PBE run on tetragonal Cu3Ni5 (I4/mmm, #139), Mn_{Cu} (next to 4 Cu and 8 Ni), x_Mn = 16.7% (remark: doubtful) finished: N(E) within ~0.4 eV of E_F = 1.119 states/eV per atom, spin polarisation in the vicinity of the Fermi level = -35.57 %
PBE+D3(BJ) run on InGaSe2 (P-3m1), sheet, 1 layer (remark: doubtful) finished: ionization potential (IP) = 6.0 eV
RPBE run on monoclinic ZrTiN2 (P2/m, #10) finished: N(E) within ~0.4 eV of E_F = 0.379 states/eV per atom
r2SCAN+D3(BJ) run on monoclinic Hf3ZrTe5Se3 (Cm, #8) finished: calculated energy band gap = 0.0 eV
LDA run on orthorhombic ZrTiSi2 (Pmn21, #31) finished: N(E) within ~0.4 eV of E_F = 0.388 states/eV per atom
PBEsol run on orthorhombic MgZn2SeTe2 (Imm2, #44), (100) slab, slab thickness = 8.5 Å finished: mean NN distance = 2.525 Å, film thickness t from the outermost nuclear positions = 6.902 Å, min. internuclear distance = 2.398 Å
EAM (force field) run on orthorhombic Fe2Co (Fmmm, #69) finished: volume per atom = 11 A^3/atom
PBE run on monoclinic Li2GeSeS2 (Cc, #9) finished: calculated energy band gap = 1.9 eV
r²SCAN run on rhombohedral Si3C (R3m, #160), As_{Si} (next to 3 C), substitution level 1/21 finished: lattice parameter a = 3.469 Å, c-axis lattice parameter = 17.38 Å, ⟨d⟩ from the doped site to its 3 NNs = 2.418 Å, lattice volume change on a per-atom basis = 2.902 %
r²SCAN run on Ge3SiO8 (R-3), Al substituting for Ge, 1 in 6 finished: net μ_spin per cell = 0.999 Bohr magnetons, maximum local spin moment = 0.097 Bohr magnetons
PBEsol run on triclinic Ga4PAsSb2 (P1, #1), neutral Ga_{Sb} (site 1 of 2), 32-atom supercell, referenced to the pure elements finished: formation enthalpy = 0.9 eV
PET-MAD-S 1.6 (machine-learned potential) run on tetragonal TaC (I4/mmm, #139), N_{C}, -1.6% (001) epitaxial strain, dopant fraction 1/16 finished: ΔE_sub = -1.0 eV
r²SCAN run on GeSnO4 (Cmmm), Sb substituting for Ge, 1 in 4 finished: lattice parameter a = 6.548 Å, length of lattice vector b = 6.624 Å, c-axis lattice parameter = 3.103 Å, ⟨d⟩ from the doped site to its 6 NNs = 2.040 Å, lattice volume change on a per-atom basis = 5.130 %
PBEsol run on monoclinic Si (C2/m, #12), (001) slab, slab thickness 14.1 Å, H-passivated finished: slab thickness between the outermost non-H nuclei = 14.13 Å, minimum pair distance r_min (H atoms omitted) = 2.315 Å
r²SCAN run on trigonal HfZr3CN3 (P3m1, #156), F_{C}, substitution level 1/4 finished: ΔE_sub = -2.7 eV
r²SCAN run on rhombohedral Al2PAs (R3m, #160), (11-20) slab, slab thickness = 7.9 Å (remark: doubtful: it includes the strain energy of another functional's geometry) finished: surface energy σ = 0.9 J/m2
r²SCAN run on C54 TiSi2 (Fddd, #70), neutral Vac_{Si}, Si-rich limit, 36-atom supercell (remark: doubtful: it includes the strain energy of another functional's geometry) finished: formation enthalpy = 2.4 eV
PBEsol run on InTaS2Se2 (P21/c), (001) surface, 12.7 Å film finished: ionization potential (IP) = 5.8 eV
PBE run on rhombohedral ZnS (R3m, #160), (11-20) slab, slab thickness = 9.6 Å finished: surface energy σ = 0.4 J/m2
PBEsol run on RhCo4 (Immm), (010) surface, 5.2 Å film finished: N(E) within ~0.2 eV of E_F = 1.668 states/eV per atom, spin polarisation in the vicinity of the Fermi level = -64.71 %, maximum local spin moment = 1.859 Bohr magnetons
PBEsol run on AgCrSTe (Cm) finished: volume per atom = 21 A^3/atom
PET-OMAD-S+D3(BJ) (machine-learned potential) run on rhombohedral InGaS2 (R3m, #160) finished: E_form = -0.6 eV atom⁻¹
PBE run on ScInN2 (R-3m), (11-20) surface, 4.9 Å film finished: surface energy σ = 2.1 J/m2
LDA run on MgZnO2, (110) film, about 8 Å thick ({100} on the underlying cubic axes) finished: ionization potential (IP) = 4.8 eV